Computed values

With PBEsol, we obtain for Ge substituting for P in InAlPSb (space group P3m1) (1 in 9) (remark: doubtful: the average over energy may be far from the value at the Fermi level itself, and can even change the other way) a N(E) within ~0.4 eV of EF of 0.116 states/eV per atom.
Calculations on Bi_Te in PtSTe (space group P3m1) (substituted fraction x = 1/9) with PBEsol yield a N(E) within ~0.4 eV of EF of 0.262 states/eV per atom.
With optB88-vdW, we obtain for NiPd2PtSi4 (space group Pm) a N(E) within ~0.4 eV of EF of 0.280 states/eV per atom.
Calculations on Ba2OS5Ti2 (space group I4/mmm) with rev-vdW-DF2 yield a N(E) within ~0.4 eV of EF of 0.260 states/eV per atom.
Calculations on In substituting for Cu (5-fold site) in YBCO (YBa2Cu3O7) (16.7% In) with PBE yield a N(E) within ~0.4 eV of EF of 0.225 states/eV per atom.
With r2SCAN, we obtain for Co_Mn (site 1 of 2) in Fe3Ge2Mn3 (space group Amm2) (dopant: Co, 16.7%) a N(E) within ~0.4 eV of EF of 0.706 states/eV per atom, an electron spin polarization in an energy window around EF of -27.26 %, a cell spin magnetic moment of 29.49 Bohr magnetons and a max. atomic spin moment ms of 2.809 Bohr magnetons.
Calculations on As substituting for Si (next to 1 Si) in Ba5Si3 (space group P4/ncc) (1 in 12) with r2SCAN+SOC yield a N(E) within ~0.4 eV of EF of 0.473 states/eV per atom.
Calculations on W_Zr in Hf3N5Zr2 (space group C2/m) (substituted fraction x = 1/6) with r2SCAN yield a N(E) within ~0.4 eV of EF of 0.295 states/eV per atom.
Calculations on neutral Va_N in CNNbTi (space group P4/mmm) (periodic cell with 32 atoms) with PBE yield a N(E) within ~0.4 eV of EF of 0.400 states/eV per atom.
Calculations on BaCd2Sb2 (space group P-3m1) with PBE+D3(BJ) yield a N(E) within ~0.4 eV of EF of 0.044 states/eV per atom.
With GFN1-xTB (tight binding), we obtain for C12HfSi9Ta2 (space group P31m) a N(E) within ~0.4 eV of EF of 0.306 states/eV per atom and an enthalpy of mixing ΔH_mix from the P3m1 end members TaSi3C4 and HfSi3C4 of -137.8 meV atom⁻¹.
With WC, we obtain for C2GeSi3 (space group Pmm2) a N(E) within ~0.4 eV of EF of 0.132 states/eV per atom.
Calculations on a neutral Y vacancy in MgY2Ge2 (space group P4/mbm) (30-atom cell) with PBEsol yield a N(E) within ~0.4 eV of EF of 0.425 states/eV per atom.
Calculations on SrLaSn8 (space group Amm2) with PBE yield a N(E) within ~0.4 eV of EF of 0.497 states/eV per atom and an enthalpy of mixing ΔH_mix from the Cmcm end members SrSn4 and LaSn4 of -0.780 meV atom⁻¹.
Calculations on LiTi2O4 (space group I41/amd) with PBEsol yield a N(E) within ~0.4 eV of EF of 0.337 states/eV per atom.
With WC, we obtain for Zn_Ni (next to 4 Mn and 8 Ni) in MnNi6Pd (space group P4/mmm) (dopant: Zn, 16.7%) a N(E) within ~0.4 eV of EF of 1.262 states/eV per atom, an electron spin polarization in an energy window around EF of -12.13 %, a cell spin magnetic moment of 5.012 Bohr magnetons and a max. atomic spin moment ms of 2.994 Bohr magnetons.
Calculations on O_N (next to 6 Mo) in Mo3N4W (space group P-3m1) (dopant: O, 25%) with LDA yield a N(E) within ~0.4 eV of EF of 0.538 states/eV per atom.
With LDA, we obtain for Al3Cu2 (space group I4/mmm) a N(E) within ~0.4 eV of EF of 0.327 states/eV per atom.
With PW91, we obtain for In_Al in Al4Co3Rh (space group Im-3m) (substituted fraction x = 1/16) (remark: doubtful) a N(E) within ~0.4 eV of EF of 0.453 states/eV per atom.
Calculations on NbWS2Se2 (space group P-6m2) with r2SCAN+rVV10 yield a N(E) within ~0.4 eV of EF of 0.366 states/eV per atom.
With PBEsol+D3(BJ), we obtain for neutral Si_C (site 3 of 3) in silicon carbide (SiC) (space group C2) (periodic cell with 30 atoms) a N(E) within ~0.4 eV of EF of 0.164 states/eV per atom.
With PBEsol, we obtain for GeSi4Sn (space group Cm) a N(E) within ~0.4 eV of EF of 0.051 states/eV per atom.
Calculations on Hf3MoN6WZr (space group R3) with optB86b-vdW yield a N(E) within ~0.4 eV of EF of 0.413 states/eV per atom.
With SCAN, we obtain for Zr3Ti3NiAl2 (space group Amm2) a N(E) within ~0.4 eV of EF of 1.017 states/eV per atom.